According to DFT-r2SCAN, Vac_Na[0] (site 1 of 2) in MnNa2GeO4 (space group Pc) (32 atoms per supercell) has a net μ_spin per cell of 19 Bohr magnetons and a maximum local spin moment of 4.096 Bohr magnetons.

At the DFT-r2SCAN level, Au substituting for Cd in Na2CdGe2S6 (space group Cc) (1 in 4) shows a net μ_spin per cell of 1 Bohr magnetons and a maximum local spin moment of 0.265 Bohr magnetons.

At the DFT-HSE06 level, a neutral Sb vacancy (site 1 of 3) in In2Al2PSb3 (space group Pm) (32-atom cell) (remark: doubtful) shows a net μ_spin per cell of 0.000 Bohr magnetons and a maximum local spin moment of 0.000 Bohr magnetons.

At the TASK level, Zn substituting for Ta in ferroelectric LiTaO3 (space group R3c) (1 in 8) shows a net μ_spin per cell of 2.999 Bohr magnetons and a maximum local spin moment of 0.744 Bohr magnetons.

According to r2SCAN+rVV10, Vac_O[0] (site 2 of 3) in double perovskite PtCoLa2O6 (40 atoms per supercell) has a net μ_spin per cell of 12 Bohr magnetons and a maximum local spin moment of 2.550 Bohr magnetons.

According to DFT-PBEsol, Vac_F[0] (2-fold site) in caesium trifluoromethoxide (space group P2_1/c) (24 atoms per supercell) has a net μ_spin per cell of 1 Bohr magnetons and a maximum local spin moment of 0.207 Bohr magnetons.

According to HISS, Vac_Mn[0] in Cu4MnSe4 (copper manganese selenide) (space group I-42m) (36 atoms per supercell) has a net μ_spin per cell of 7.245 Bohr magnetons and a maximum local spin moment of 4.273 Bohr magnetons.

At the SOGGA level, Vac_Cl[0] in Fr2HCl (space group R-3m) (28 atoms per supercell) (remark: doubtful: the moment doesn't fit the electron count, so bands are partly filled on this k-mesh) shows a net μ_spin per cell of 0.753 Bohr magnetons and a maximum local spin moment of 0.013 Bohr magnetons.

According to DFT (LDA), Se_Cl (4-fold site) in RbLiCl2 (rubidium lithium chloride) (space group Cmcm) (substitution level 1/24) has a net μ_spin per cell of 1 Bohr magnetons and a maximum local spin moment of 0.483 Bohr magnetons.

At the DFT-r2SCAN level, Vac_Br[0] (site 3 of 3) in Li2TlMnBr6 (lithium thallium manganese bromide) (space group P-1) (30 atoms per supercell) shows a net μ_spin per cell of 13 Bohr magnetons and a maximum local spin moment of 4.485 Bohr magnetons.

At the DFT-HSE06 level, Nb_Mg[0] in intermetallic MgNbOsGa (space group F-43m) (32 atoms per supercell) (remark: doubtful) shows a net μ_spin per cell of 0.500 Bohr magnetons and a maximum local spin moment of 0.231 Bohr magnetons.

At the PBEsol+U level, La substituting for Er in Cs2NaErCl6 (space group Fm-3m) (1 in 4) shows a net μ_spin per cell of 9.057 Bohr magnetons and a maximum local spin moment of 2.939 Bohr magnetons.

According to DFT-r2SCAN, In_Pb (site 1 of 2) in Pb3SnO6 (lead tin oxide) (space group R-3) (16.7% In substitution) has a net μ_spin per cell of 1 Bohr magnetons and a maximum local spin moment of 0.122 Bohr magnetons.

At the DFT-PBEsol level, Cd_Li in LiSr3TaO6 (lithium strontium tantalum oxide) (space group R-3c) (substitution level 1/4) shows a net μ_spin per cell of 0.999 Bohr magnetons and a maximum local spin moment of 0.201 Bohr magnetons.

At the AK13 level, Sb_Si in ZnAg2SiTe4 (space group I-42m) (substitution level 1/5) (remark: doubtful) shows a net μ_spin per cell of 1 Bohr magnetons.

According to r2SCAN+rVV10, Cr_Al in cubic double perovskite strontium aluminum niobate (substitution level 1/4) has a net μ_spin per cell of 3 Bohr magnetons and a maximum local spin moment of 2.418 Bohr magnetons.

According to WC, Ni_Al in silver aluminum oxide (space group Pna2_1) (substitution level 1/8) has a net μ_spin per cell of 3 Bohr magnetons and a maximum local spin moment of 1.835 Bohr magnetons.

At the r2SCAN+rVV10 level, Vac_Rb[0] (13-fold site) in CoRb5TeO2 (space group P4/mmm) (36 atoms per supercell) shows a net μ_spin per cell of 9 Bohr magnetons and a maximum local spin moment of 1.978 Bohr magnetons.

According to DFT-r2SCAN, P_O (4-fold site) in lutetium tantalate (space group P2/c) (substitution level 1/16) has a net μ_spin per cell of 1 Bohr magnetons and a maximum local spin moment of 0.468 Bohr magnetons.

At the OFR2 level, Vac_In[0] (site 2 of 4) in Ga3In4P6As (space group Cm) (42 atoms per supercell) (remark: doubtful) shows a net μ_spin per cell of 0.948 Bohr magnetons.

According to DFT-r2SCAN, Hf substituting for Sc (site 1 of 2) in Sc2TiO5 (space group Cmc21) (1 in 12) has a net μ_spin per cell of 1 Bohr magnetons and a maximum local spin moment of 0.485 Bohr magnetons.

According to DFT-HSE06, Fe_Ti (12-fold site) in Ti5Se4 (titanium selenide) (space group I4/m) (substitution level 1/15) (remark: doubtful: the run may have ended in a false, metastable or unconverged electronic or spin state) has a net μ_spin per cell of 1.964 Bohr magnetons.

According to DFT-PBEsol, Sn substituting for Cr in Na2ScCrO4 (space group P2/m) (1 in 4) has a net μ_spin per cell of 8 Bohr magnetons and a maximum local spin moment of 2.516 Bohr magnetons.

According to DFT-r2SCAN, N_i[0] in LaBaNO (space group Pca2_1) (32 atoms per supercell) has a net μ_spin per cell of 1 Bohr magnetons and a maximum local spin moment of 0.180 Bohr magnetons.